Simulation summary

1. AlC3NSi3 (P3m1): r2SCAN modulus of elasticity in shear 177 GPa, modulus of elasticity 419 GPa